{"formula": "inward diffusion of F at the Cu(100) surface", "case": "the most weakly bound atom of an adsorbed layer of 10.2 F atoms/nm² (6 per cell), with the others left on the surface, from its most stable site on the surface to that 2.15 to 4.3 Å deep", "xc": "rev-vdW-DF2 + harmonic transition-state theory", "remark": "not checked against measurements; a lower route may have been missed; rough, as the saddle is mainly a motion of other atoms; the saddle leads to a state with another adatom moved", "log10 of the rate constant in s⁻¹ (200 °C)": -15.1, "log10 of the rate constant in s⁻¹ (300 °C)": -10.4, "log10 of the rate constant in s⁻¹ (400 °C)": -7.0}